formula  symmetry  system  method  remark  result  experiment
Sr2HfTiO6  Amm2  sheared by +4.5% between the [001] and [100] axes  PBEsol  doubtful  reciprocal of the direction-averaged inverse hole effective mass 1.316 m_e  -
W2Mo2Te5SSe2  Cm  (100) plane strained biaxially by -2.4%  rVV10  doubtful  reciprocal of the direction-averaged inverse hole effective mass 2.211 m_e  -
SnGe4SiN8  R3m  -  GLLB-SC  doubtful  reciprocal of the direction-averaged inverse hole effective mass 0.875 m_e  -
KLaZr2O6  Pmm2  -  LDA  doubtful  reciprocal of the direction-averaged inverse hole effective mass 2.101 m_e  -
GeSiO4  Pmn21  -  LDA  -  reciprocal of the direction-averaged inverse hole effective mass 1.268 m_e  -
Sr2ZrSnO6  Fm-3m  -  PBEsol  doubtful  reciprocal of the direction-averaged inverse hole effective mass 1.206 m_e  -
Cd3SSe2  I-4m2  -  optB88-vdW  -  reciprocal of the direction-averaged inverse hole effective mass 0.193 m_e  -
ScAl3O6  P-3m1  at 4 GPa  TPSS  -  reciprocal of the direction-averaged inverse hole effective mass 0.809 m_e  -
LiOH  P4/nmm  (001) plane strained biaxially by -1%  rev-vdW-DF2  -  reciprocal of the direction-averaged inverse hole effective mass 1.851 m_e; E_strained − E_unstrained 0.687 meV atom⁻¹; average in-plane stress (tensile positive) -0.823 GPa  -
Ga3Al2As5  R3m  -  r2SCAN  -  reciprocal of the direction-averaged inverse hole effective mass 0.176 m_e  -
pyrophanite (MnTiO3)  -  -1% strain applied along the [0001] axis  SCAN  -  reciprocal of the direction-averaged inverse hole effective mass 2.628 m_e; highest spin magnetic moment among all atomic sites 4.401 Bohr magnetons  unstrained MnTiO3 (R-3): ordered moment 4.6 μB (for Mn, neutron diffraction)
CuCrO2  C2/m  -  PBEsol  doubtful  reciprocal of the direction-averaged inverse hole effective mass 2.614 m_e  -
MgZn3S3Se  R3m  -  mBJ  -  reciprocal of the direction-averaged inverse hole effective mass 0.561 m_e  -
Sn3PtSe8  C2/m  (001) plane strained biaxially by +1%  r2SCAN  -  reciprocal of the direction-averaged inverse hole effective mass 0.331 m_e  -
kesterite Ag2ZnSiSe4  -  -  PBEsol  doubtful  reciprocal of the direction-averaged inverse hole effective mass 0.251 m_e  -
K2PtBr4  P4/mmm  +2.4% biaxial strain in (001), no Poisson relaxation  PBE  doubtful  reciprocal of the direction-averaged inverse hole effective mass 4.624 m_e  -